Computed values

Task: estimate the r2SCAN+U+rVV10 result for Y₅Mo₂O₁₂ (112̄) [C2].
Answer: surface energy γ 1.17 J m⁻²

Q: What does r2SCAN+rVV10 give for YZrRu₂ (001) [P4/mmm]?
A: The surface energy γ is 2.32 J m⁻².

Task: estimate the r2SCAN meta-GGA result for the (310) surface of In4AsP3 [P-43m].
Answer: surface energy γ 0.83 J m⁻²

Q: What does r2SCAN meta-GGA give for the (331) surface of HfZrTc2 [Fm-3m]?
A: The surface energy γ is 2.60 J m⁻².

Q: What does r2SCAN meta-GGA give for SrGa₂Sb₂ (101̄7) [R3̄m]?
A: The surface energy γ is 0.55 J m⁻².

Task: estimate the r2SCAN meta-GGA result for Ca₂PtO₄ (121) [Pbam] (remark: may be polar).
Answer: surface energy γ 1.61 J m⁻²

Task: estimate the r2SCAN meta-GGA result for the (112) surface of PbCu7In8Te16 [I-4].
Answer: surface energy γ 0.32 J m⁻²

Q: What does r2SCAN meta-GGA give for Co₂Ni₅ (312̄) [C2/c]?
A: The surface energy γ is 2.30 J m⁻².

Task: estimate the r2SCAN meta-GGA result for the (10-11) surface of InPF6 [R-3m] (remark: perhaps lowered by a distortion).
Answer: surface energy γ 0.11 J m⁻²

Task: estimate the r2SCAN+rVV10 result for the (112) surface of Rh2NbIn [I4/mmm].
Answer: surface energy γ 1.94 J m⁻²

Task: estimate the r2SCAN meta-GGA result for the (102) surface of YGa15Al16As32 [I-42m].
Answer: surface energy γ 0.93 J m⁻²

Task: estimate the r2SCAN meta-GGA result for ErPdTl (202̄1) [P6̄2m].
Answer: surface energy γ 1.10 J m⁻²

Task: estimate the r2SCAN meta-GGA result for Ba₃Ga₂O₆ (001) [I4/mmm].
Answer: surface energy γ 0.44 J m⁻²

Q: What does r2SCAN meta-GGA give for ordered SrHf₀.₁₂₅Zr₀.₈₇₅O₃ (111̄) [P1̄]?
A: The surface energy γ is 1.35 J m⁻².

Task: estimate the r2SCAN+rVV10 result for wurtzite-stannite copper zinc germanium sulfide (010) [Pmn2₁].
Answer: surface energy γ 0.44 J m⁻²

Task: estimate the r2SCAN meta-GGA result for Fe₃Ni₁₂Ge (113) [P4/mmm].
Answer: surface energy γ 2.25 J m⁻²

Task: estimate the r2SCAN meta-GGA result for LiBa₄CaSi₈B₄O₂₈ (001) [Cm].
Answer: surface energy γ 0.93 J m⁻²

Q: What does r2SCAN meta-GGA give for the (321) surface of Er4Pd3Cu [Im-3m]?
A: The surface energy γ is 1.24 J m⁻².

Q: What does r2SCAN meta-GGA give for LaPd₆Cu₆ (001) [Immm]?
A: The surface energy γ is 1.44 J m⁻².

Task: estimate the r2SCAN+U result for ilmenite-type NiMnO₃ (0001) [R3̄].
Answer: surface energy γ 1.05 J m⁻²

Task: estimate the r2SCAN meta-GGA result for Sr₂V₃O₉ (111) [Cc] (remark: may be polar).
Answer: surface energy γ 0.72 J m⁻²

Q: What does r2SCAN+rVV10 give for Mo₃N₂ (150) [Immm]?
A: The surface energy γ is 2.31 J m⁻².

Task: estimate the r2SCAN+rVV10 result for In₃₁MoTe₁₆S₃₂ (110) [Cm] (remark: may be polar).
Answer: surface energy γ 0.51 J m⁻²

Q: What does r2SCAN meta-GGA give for C15 yttrium dialuminide (210)?
A: The surface energy γ is 1.49 J m⁻².

Q: What does r2SCAN meta-GGA give for Mo₂Si (321) [I4/mcm]?
A: The surface energy γ is 2.68 J m⁻².

Q: What does r2SCAN+rVV10 give for ordered Cd₀.₂₅Zn₀.₇₅Se (100) [P4̄3m]?
A: The surface energy γ is 0.65 J m⁻².

Task: estimate the r2SCAN+rVV10 result for Pd₆Se (100) [Pnma].
Answer: surface energy γ 1.40 J m⁻²

Task: estimate the DFT (PBEsol) result for Ca₃IrZn₂ (102) [Pnma].
Answer: surface energy γ 0.66 J m⁻²

Task: estimate the r2SCAN meta-GGA result for V₆AuAl (211) [Pm3̄].
Answer: surface energy γ 2.34 J m⁻²

Q: What does r2SCAN+rVV10 give for Ca₃₅RuN₁₂Te₁₈ (110) [P1]?
A: The surface energy γ is 0.72 J m⁻².

Q: What does r2SCAN meta-GGA give for the (331) surface of Pt6ZnIn [Fm-3m]?
A: The surface energy γ is 1.65 J m⁻².

Q: What does r2SCAN meta-GGA give for half-Heusler YNiSb (110) (ISPIN = 1)?
A: The surface energy γ is 1.36 J m⁻².